Simulation summary

r²SCAN+rVV10 predicts that Mg and Ti co-doped wurtzite GaN (8.33% and 8.33% of cation sites, respectively) ((0001) film, 0% epitaxial strain, one Ga₄₀Mg₄Ti₄N₄₈ SQS supercell) (remark: not checked against measurements) has an ε_⊥(0) relative to c at fixed strain of 10.21 and a clamped static relative permittivity along the c axis of 11.87.

r²SCAN gives cation-deficient wurtzite AlN with 2.08% of cation sites vacant to compensate Zr on 6.25% of cation sites ((0001) film, -2% epitaxial strain, one Al₄₄Zr₃N₄₈ SQS supercell) (remark: not checked against measurements) an ε_⊥(0) relative to c at fixed strain of 8.13 and a clamped static relative permittivity along the c axis of 11.47.

r²SCAN predicts that wurtzite AlN with carbon and oxygen impurities occupying 4.17% and 4.17% of the anion sublattice, respectively (no applied stress or strain, modeled with an Al₄₈C₂N₄₄O₂ cell) has an ε_⊥(0) relative to c at fixed strain of 7.98 and a clamped static relative permittivity along the c axis of 9.62.

r²SCAN+rVV10 gives wz-GaN with a cation-site Nd concentration of 4.17% (relaxed lattice parameters and positions (zero stress), one Ga₄₆Nd₂N₄₈ SQS, no configurational averaging) (remark: not checked against measurements) an ε_⊥(0) relative to c at fixed strain of 10.07 and a clamped static relative permittivity along the c axis of 11.16.

PBEsol gives wz-GaN with a cation-site Sc concentration of 20.8% (relaxed lattice parameters and positions (zero stress), one Ga₃₈Sc₁₀N₄₈ SQS, no configurational averaging) (remark: not checked against measurements) an ε_⊥(0) relative to c at fixed strain of 10.85 and a clamped static relative permittivity along the c axis of 12.71.

r²SCAN+rVV10 gives wurtzite GaN with Y on 25% of the cation sites (stress-free, one quasi-random Ga36Y12N48 cell) (remark: not checked against measurements) an ε_⊥(0) relative to c at fixed strain of 11.14 and a clamped static relative permittivity along the c axis of 13.75.

LDA gives wurtzite GaN with Zn on 8.33% of the cation sites and Hf on 8.33% of the cation sites ((0001) film at 0% biaxial strain, one quasi-random Ga40Zn4Hf4N48 cell) (remark: not checked against measurements) an ε_⊥(0) relative to c at fixed strain of 10.36 and a clamped static relative permittivity along the c axis of 12.65.

LDA predicts that w-AlN:Sc with Sc at 16.7% of cation sites, filling adjacent (0001) cation layers successively (no applied stress or strain, modeled with an Al₄₀Sc₈N₄₈ cell) has an ε_⊥(0) relative to c at fixed strain of 9.11 and a clamped static relative permittivity along the c axis of 10.55.

r²SCAN gives Mg and Ti co-doped wurtzite AlN (25% and 25% of cation sites, respectively) (relaxed lattice parameters and positions (zero stress), one Al₂₄Mg₁₂Ti₁₂N₄₈ SQS, no configurational averaging) an ε_⊥(0) relative to c at fixed strain of 9.87 and a clamped static relative permittivity along the c axis of 12.36.

PBEsol gives Ca and Ge co-doped wurtzite GaN (8.33% and 8.33% of cation sites, respectively) (relaxed lattice parameters and positions (zero stress), one Ga₄₀Ca₄Ge₄N₄₈ SQS, no configurational averaging) (remark: not checked against measurements) an ε_⊥(0) relative to c at fixed strain of 10.71 and a clamped static relative permittivity along the c axis of 11.82.

HSE06 predicts that B and La co-doped wurtzite AlN (12.5% and 12.5% of cation sites, respectively) (relaxed lattice parameters and positions (zero stress), one Al₃₆B₆La₆N₄₈ SQS, no configurational averaging) has an ε_⊥(0) relative to c at fixed strain of 12.24 and a clamped static relative permittivity along the c axis of 13.49.

r²SCAN gives Ca and V co-doped wurtzite AlN (33.3% and 16.7% of cation sites, respectively) (relaxed lattice parameters and positions (zero stress), one Al₂₄Ca₁₆V₈N₄₈ SQS, no configurational averaging) an ε_⊥(0) relative to c at fixed strain of 14.06 and a clamped static relative permittivity along the c axis of 14.37.

r²SCAN gives Ca and Si co-doped wurtzite GaN (4.17% and 4.17% of cation sites, respectively) (relaxed lattice parameters and positions (zero stress), one Ga₄₄Ca₂Si₂N₄₈ SQS, no configurational averaging) (remark: not checked against measurements) an ε_⊥(0) relative to c at fixed strain of 9.79 and a clamped static relative permittivity along the c axis of 10.78.

r²SCAN predicts that wz-AlN with a cation-site B concentration of 20.8% (relaxed lattice parameters and positions (zero stress), one Al₃₈B₁₀N₄₈ SQS, no configurational averaging) has an ε_⊥(0) relative to c at fixed strain of 8.89 and a clamped static relative permittivity along the c axis of 10.72.

r²SCAN+rVV10 predicts that wz-Al₀.₆₇Sc₀.₃₃N with a cation-site Ga concentration of 8.33% ((0001) film, 0% epitaxial strain, one Al₂₈Sc₁₆Ga₄N₄₈ SQS supercell) (remark: not checked against measurements) has an ε_⊥(0) relative to c at fixed strain of 9.58 and a clamped static relative permittivity along the c axis of 13.07.

r²SCAN+rVV10 predicts that cation-deficient wurtzite ZnO with 4.17% of cation sites vacant to compensate Ge on 4.17% of cation sites (relaxed lattice parameters and positions (zero stress), one Zn₄₄Ge₂O₄₈ SQS, no configurational averaging) (remark: not checked against measurements) has an ε_⊥(0) relative to c at fixed strain of 8.86 and a clamped static relative permittivity along the c axis of 10.29.

r²SCAN gives wz-ZnO with a cation-site Sr concentration of 8.33% (relaxed lattice parameters and positions (zero stress), one Zn₄₄Sr₄O₄₈ SQS, no configurational averaging) (remark: not checked against measurements) an ε_⊥(0) relative to c at fixed strain of 8.96 and a clamped static relative permittivity along the c axis of 9.94.

PBEsol gives wurtzite AlN with Hf on 18.8% of the cation sites and compensating vacancies on 6.25% of the cation sites (stress-free, one quasi-random Al36Hf9N48 cell) an ε_⊥(0) relative to c at fixed strain of 9.52 and a clamped static relative permittivity along the c axis of 16.61.

r²SCAN+rVV10 gives Ca and Si co-doped wurtzite AlN (8.33% and 8.33% of cation sites, respectively) ((0001) film, -3% epitaxial strain, one Al₄₀Ca₄Si₄N₄₈ SQS supercell) (remark: not checked against measurements) an ε_⊥(0) relative to c at fixed strain of 7.97 and a clamped static relative permittivity along the c axis of 9.57.

r²SCAN gives wurtzite Al0.75Sc0.25N with Si on 12.5% of the cation sites and compensating vacancies on 4.17% of the cation sites (stress-free, one quasi-random Al28Sc12Si6N48 cell) an ε_⊥(0) relative to c at fixed strain of 9.51 and a clamped static relative permittivity along the c axis of 13.72.

HSE06 gives wurtzite Al₀.₇₅Sc₀.₂₅N in which Be replaces 18.8% of the cations and 6.25% of the N sites are left vacant for charge compensation (relaxed lattice parameters and positions (zero stress), one Al₂₇Sc₁₂Be₉N₄₅ SQS, no configurational averaging) an ε_⊥(0) relative to c at fixed strain of 9.10 and a clamped static relative permittivity along the c axis of 13.97.

r²SCAN+rVV10 predicts that wz-GaN with a cation-site La concentration of 33.3% ((0001) film, +2% epitaxial strain, one Ga₃₂La₁₆N₄₈ SQS supercell) (remark: not checked against measurements) has an ε_⊥(0) relative to c at fixed strain of 18.13 and a clamped static relative permittivity along the c axis of 21.21.

PBEsol gives wurtzite AlN with Mg on 8.33% of the cation sites and Zr on 8.33% of the cation sites ((0001) film at -3% biaxial strain, one quasi-random Al40Mg4Zr4N48 cell) (remark: not checked against measurements) an ε_⊥(0) relative to c at fixed strain of 8.88 and a clamped static relative permittivity along the c axis of 11.03.

r²SCAN predicts that Li and B co-doped wurtzite ZnO (16.7% and 16.7% of cation sites, respectively) (relaxed lattice parameters and positions (zero stress), one Zn₃₂Li₈B₈O₄₈ SQS, no configurational averaging) (remark: not checked against measurements) has an ε_⊥(0) relative to c at fixed strain of 9.22 and a clamped static relative permittivity along the c axis of 9.87.